Computed values

When an ordered monolayer of the silanetriol C12H12O3Si (O-H* + R-Si(OH)3 → O-Si(OH)2R* + H2O, R = biphenyl-4-yl) on hydroxylated (0001) surface of α-Al2O3 with a bridging OH coverage of 15.3 per nm² (3.41 molecules per nm², 2 per cell) is calculated with rev-vdW-DF2 (remark: the silanes aren't cross-linked), the mean number of adsorbate–substrate bonds is 1 per molecule and the mean Si_ads–O_surf bond length is 1.65 Å.
We ran binary-encounter-Bethe (BEB) theory on Hartree-Fock orbitals with an ωB97M-V threshold on gaseous InCl(NMe2) (name: chloro(dimethylamido)indium) (remark: not checked against measurements) and found that its total electron impact ionisation cross-section at 70 eV is 15.0 Å², its total electron impact ionisation cross-section at 100 eV is 14.5 Å², its total electron impact ionisation cross-section at 200 eV is 11.6 Å², its total electron impact ionisation cross-section at 500 eV is 6.93 Å² and its total electron impact ionisation cross-section at 1000 eV is 4.24 Å².
We ran r²SCAN on HSE06 geometries on a Si_Hf center in o-HfO2 [Pca21, #29] (charge -1, spin 1/2, about C1 symmetry, nucleus: O with 3 Hf at 2.07 to 2.19 Å, 2.55 Å from the atom with the most spin) (remark: the electron may be partly the host's own) and found that its eQV_zz/h at the ¹⁷O nucleus is 1.38 MHz and its site spin magnetisation (Voronoi-cell integration) is 0.034 electrons.
When orthorhombic Pca2_1 Hf0.5Zr0.5O2 with Ga and Sc on 6.25% and 6.25% of the cation sites and compensating V_O on 3.12% of the O sites (stress-free, one quasi-random Hf14Zr14Ga2Sc2O62 cell, single domain, axis 1 the long one and 3 along the polarization as counted from fluorite) is calculated with HSE06 hybrid DFT (remark: not checked against measurements; the polar phase is strongly distorted; a more distorted form of the stress-free polar phase is lower), the second-order elastic constant C44 is 74 GPa, the second-order elastic constant C55 is 55 GPa and the second-order elastic constant C66 is 92 GPa.
We ran CCSD(T)//ωB97X-D3(BJ) on the gas-phase abstraction reaction of H atoms with ReF6 to give ReF5 and HF (remark: the same calculation in ωB97M-V missed its lab check on transition metals' reaction enthalpies; strong spin-orbit coupling is left out) and found that its reaction enthalpy ΔHr (298 K) is -205.4 kJ/mol.
When a Si dangling bond (backed by three Si) (charge +1; 1.0 Å into the Si from the Si/SiO2 interface at the channel's lower face; nearest its centre are Si at 0.0 Å, Si at 2.3 Å and Si at 2.3 Å) in a stack of Al-doped HfO2/SiO2 bilayer on the Si(001) substrate is calculated with PBEsol on HSE06 geometries (remark: atoms' shifts narrowly missed their lab check; one small model of the interface), the O 1s ΔBE due to the defect (initial state, single atom, r = 3.3 Å from the defect centre) is 0.24 eV, the initial-state ΔBE(Si 2p) due to the defect (avg. of 2 atoms, 3.6 Å from defect center) is 0.22 eV, the Si 2p ΔBE due to the defect (initial state, single atom, r = 3.7 Å from the defect centre) is 0.21 eV, the O 1s ΔBE due to the defect (initial state, single atom, r = 3.8 Å from the defect centre) is 0.10 eV, the Si 2p ΔBE due to the defect (initial state, single atom, r = 3.9 Å from the defect centre) is 0.28 eV and the O 1s ΔBE due to the defect (initial state, single atom, r = 3.9 Å from the defect centre) is 0.09 eV.
We ran r2SCAN meta-GGA on a nearest-neighbor N_C–Cl_C pair in 4H-CSi (4H polytype, charge +2, C1 symmetry, atom: the defect's N, with 3 Si as neighbours) and found that its highest local vibrational mode (LVM) frequency with only this atom allowed to move is 779 cm-1, its Einstein wavenumber along the intermediate principal axis (all other atoms fixed) is 759 cm-1 and its lowest vibrational wavenumber from the single-atom partial Hessian (all other atoms frozen) is 319 cm-1.
We ran transition-state theory with Eckart tunneling on ωB97M-V//ωB97X-D3(BJ) on the vapor-phase oxidative addition (OA) step RhCl3 + H2 → RhH2Cl3 (remark: this method missed its lab check on rates; a ground state's spin is unsure; one step's saddle wasn't found in DFT; a far lower saddle may exist; may be far slower at low pressure; another path may be far faster) and found that its log10 of the ratio of reaction rate to collision rate at 100 °C in the high-pressure limit is -5.0, its log10 of the ratio of reaction rate to collision rate at 200 °C in the high-pressure limit is -4.6, its log10 of the ratio of reaction rate to collision rate at 300 °C in the high-pressure limit is -4.3 and its log10 of the ratio of reaction rate to collision rate at 400 °C in the high-pressure limit is -4.1.
We ran B3LYP-D4/C-PCM on the first transition state in the aqueous cleavage of the B-O bond of B(OH)2-OB(OH)2 (a cluster model of B2O3) by water (3 further explicit waters, in pure water, associative path; at this point: B-O forms) and found that its distance between the central B and the leaving O is 1.411 Å, its imaginary frequency magnitude is 216 cm-1, its length of the partially formed B-O bond is 1.918 Å and its ∠(forming bond, bond to LG) is 101 °.
When a Cl atom (bonded to Mo) of intact adsorbed MoO2Cl2 on clean Co(0001) (coverage 1.19 per nm²) is calculated with r²SCAN+rVV10 (remark: partly dissociated, with a bond stretched by over 18%; at best metastable, as a reacted form is lower), the bond distance R(Cl–Mo) is 2.30 Å and the height above the topmost non-hydrogen atom of the adsorbate-free surface is 3.7 Å.
When a nearest-neighbor N_O–Ga_Zr pair in monoclinic O2Zr (charge +2, at a 3-fold site of O, C1 symmetry, local vibrational mode: the only one) is calculated with r2SCAN meta-GGA (remark: its lab check passed, but had no case like this), the change in harmonic vibrational frequency on ¹⁵N labelling of the ¹⁴N atom of the defect is -18.0 cm-1 and the Δω_harm (¹⁶O → ¹⁸O at an O site 1.41 Å from the defect N) is -16.2 cm-1.
We ran ωB97X-D3(BJ) on gaseous Al(OSiH3) (name: (siloxo)aluminium) and found that its zero-point energy EZP is 0.804 eV, its minimum harmonic frequency ω_min is 75 cm-1 and its maximum harmonic wavenumber ν̃_max is 2247 cm-1.